Computed values

* a-SiO2 (4.1 OH/nm²), inhibitor layer of chlorotrimethylsilane (bound by SiMe3Cl + H* → SiC3H9* + HCl), 1.45 nm² of surface per supercell: rev-vdW-DF2//r2SCAN+rVV10 (remark: r2SCAN+rVV10 missed its lab check on layers' densities and losses; one patch of a glass that a learned potential made; the slab has a lower form; this layer may not form) reaction energy per newly adsorbed molecule as the surface density rises from 0 to 0.7 molecules/nm² -0.31 eV, reaction energy per newly adsorbed molecule as the surface density rises from 0.7 to 1.4 molecules/nm² -0.31 eV, reaction energy per newly adsorbed molecule as the surface density rises from 1.4 to 2.1 molecules/nm² -0.07 eV, reaction energy per newly adsorbed molecule as the surface density rises from 2.1 to 2.8 molecules/nm² 0.13 eV, reaction energy per newly adsorbed molecule as the surface density rises from 2.8 to 3.4 molecules/nm² 0.43 eV
* pristine Cu2O(111), ordered monolayer of the phosphonic acid C6H7O3P (R-PO(OH)2 → RPO3H* + H*, R = phenyl, H* on a surface anion): rev-vdW-DF2 (remark: not checked against measurements; a non-stoichiometric surface may be more stable; a small difference, which magnifies errors; at one density or more, not every molecule is bonded to the surface; at one density or more, protons moved, so the layer isn't quite the equation's product; at one density or more, includes a rearrangement of the surface) incremental reaction energy per added molecule (3.23 → 4.84 nm⁻², negative if exothermic) -1.6 eV
* a-Ta2O5 (4.7 OH/nm²), inhibitor layer of butanethiol (bound by BuSH + OH* → C4H9S* + H2O), 1.27 nm² of surface per supercell: rev-vdW-DF2//r2SCAN+rVV10 (remark: r2SCAN+rVV10 missed its lab check on layers' densities and losses; one patch of a glass that a learned potential made; the slab has a lower form) reaction energy per newly adsorbed molecule as the surface density rises from 0 to 0.8 molecules/nm² -0.18 eV, reaction energy per newly adsorbed molecule as the surface density rises from 0.8 to 1.6 molecules/nm² -0.04 eV, reaction energy per newly adsorbed molecule as the surface density rises from 1.6 to 2.4 molecules/nm² 0.10 eV
* bare (111) face of copper, inhibitor layer of tris(dimethylamino)(methyl)silane (bound by SiMe(NMe2)3 → SiC7H20N3* + ½ H2), 1.48 nm² of surface per supercell: r2SCAN+rVV10 (remark: this method missed its lab check on layers' densities and losses; the full layer is unfavourable at 200 °C and 100 Pa; this layer may not form) reaction energy per newly adsorbed molecule as the surface density rises from 1.3 to 2 molecules/nm² -0.09 eV, reaction energy per newly adsorbed molecule as the surface density rises from 2 to 2.7 molecules/nm² 0.34 eV
* Mo(110) (clean surface), ordered monolayer of the phosphonic acid C12H27O3P (R-PO(OH)2 → RPO3H* + ½ H2, R = dodecyl): BEEF-vdW on rev-vdW-DF2 geometries (remark: not checked against measurements; a small difference, which magnifies errors) incremental reaction energy per added molecule (3.58 → 4.09 nm⁻², negative if exothermic) -3.6 eV, incremental reaction energy per added molecule (4.09 → 4.77 nm⁻², negative if exothermic) -3.6 eV
* bare W(110), inhibitor layer of trimethoxy(phenyl)silane (bound by SiPh(OMe)3 → SiC9H13O3* + ½ H2), 1.48 nm² cell: r2SCAN+rVV10 (remark: this method missed its lab check on layers' densities and losses; a molecule has in effect broken) reaction energy per newly adsorbed molecule as the surface density rises from 0.7 to 1.3 molecules/nm² -3.03 eV, reaction energy per newly adsorbed molecule as the surface density rises from 1.3 to 2 molecules/nm² -1.21 eV
* a-Si3N4 slab terminated by NH2 (4.3 nm⁻²) and NH (4.3 nm⁻²), inhibitor layer of trimethoxy(phenyl)silane (bound by SiPh(OMe)3 + H* → SiC8H11O2* + CH4O), 1.16 nm² of surface per supercell: optB88-vdW//r2SCAN+rVV10 (remark: r2SCAN+rVV10 missed its lab check on layers' densities and losses; one patch of a glass that a learned potential made; the slab has a lower form; this layer may not form) reaction energy per newly adsorbed molecule as the surface density rises from 0 to 0.9 molecules/nm² -0.62 eV, reaction energy per newly adsorbed molecule as the surface density rises from 0.9 to 1.7 molecules/nm² -0.57 eV, reaction energy per newly adsorbed molecule as the surface density rises from 1.7 to 2.6 molecules/nm² 0.39 eV
* unmodified WO3(001) in the monoclinic phase, ordered monolayer of the amine C8H19N (R-NH2 → RNH2*, R = octyl): optB88-vdW on rev-vdW-DF2 geometries (remark: not checked against measurements; a small difference, which magnifies errors) incremental reaction energy per added molecule (1.84 → 3.69 nm⁻², negative if exothermic) -2.5 eV
* NH2/H-terminated Si(100)-(2×1) (one of each per dimer, all NH2 on the same side of the dimer row), inhibitor layer of butanethiol (bound by BuSH + NH2* → C4H9S* + NH3), 1.18 nm² of surface per supercell: rev-vdW-DF2//r2SCAN+rVV10 (remark: r2SCAN+rVV10 missed its lab check on layers' densities and losses; this layer may not form) reaction energy per newly adsorbed molecule as the surface density rises from 0 to 0.8 molecules/nm² -0.66 eV, reaction energy per newly adsorbed molecule as the surface density rises from 0.8 to 1.7 molecules/nm² -0.69 eV, reaction energy per newly adsorbed molecule as the surface density rises from 1.7 to 2.5 molecules/nm² -0.54 eV, reaction energy per newly adsorbed molecule as the surface density rises from 2.5 to 3.4 molecules/nm² -0.47 eV
* a-HfO2 (6.7 OH/nm²), inhibitor layer of diethyl sulfide (bound by Et2S → Et2S*), 1.19 nm² of surface per supercell: ωB97M-V//r2SCAN+rVV10 (remark: r2SCAN+rVV10 missed its lab check on layers' densities and losses; one patch of a glass that a learned potential made; this layer may not form) reaction energy per newly adsorbed molecule as the surface density rises from 0 to 0.8 molecules/nm² -1.28 eV, reaction energy per newly adsorbed molecule as the surface density rises from 0.8 to 1.7 molecules/nm² -0.72 eV, reaction energy per newly adsorbed molecule as the surface density rises from 1.7 to 2.5 molecules/nm² -0.84 eV
* amorphous MoO3 with 4.1 OH per nm² (a model of molybdenum's native oxide), inhibitor layer of trimethoxy(propyl)silane (bound by Si(nPr)(OMe)3 → SiC5H13O2* + CH3O*), 1.46 nm² cell: r2SCAN+rVV10 (remark: this method missed its lab check on layers' densities and losses; one patch of a glass that a learned potential made; the reference surface relaxed to a lower form) reaction energy per newly adsorbed molecule as the surface density rises from 0 to 0.7 molecules/nm² -1.06 eV
* a-Al2O3 (7.2 OH/nm²), inhibitor layer of aniline (bound by aniline + OH* → C6H6N* + H2O), 1.11 nm² of surface per supercell: HSE06-D3(BJ)//r2SCAN+rVV10 (remark: r2SCAN+rVV10 missed its lab check on layers' densities and losses; one patch of a glass that a learned potential made; the full layer is unfavourable at 200 °C and 100 Pa; the slab has a lower form) reaction energy per newly adsorbed molecule as the surface density rises from 3.6 to 4.5 molecules/nm² 0.44 eV, reaction energy per newly adsorbed molecule as the surface density rises from 4.5 to 5.4 molecules/nm² 1.77 eV